1. ZnCdSb2P2 (P1): MACE-MPA-0 (machine-learned potential) volume 26.0 Å³ per atom
2. TaV (Pm-3m, No. 221), 1 + 1 superlattice: PET-OMAD-S (machine-learned potential) volume 15.3 Å³ per atom
3. CGe3Si (Imm2, No. 44): DFT (PBEsol) (remark: without LO-TO splitting) highest zone-center phonon 556 cm⁻¹
4. BaCd4La (F-43m, No. 216), on the lattice of BaMg4La: AM05 density of states within about 0.2 eV of the Fermi level 0.795 states/eV per atom
5. NbWSiC3 (P3m1, No. 156), +1.6% biaxial strain in the (10-10) plane: DFT (PBEsol) (remark: without LO-TO splitting) highest zone-center phonon 706 cm⁻¹
6. MnCo5Pt2 (I4/mmm): DFT (r2SCAN) magnetic moment 1.77 μB per atom
7. ZrGe (Cmcm, No. 63), +1.5% biaxial strain in the (001) plane: HSE12 lowest optical phonon at the zone centre (negative if imaginary) 99.71 cm⁻¹
8. PbGeAs2 (I-42d): DFT (r2SCAN) formation energy 0.05 eV per atom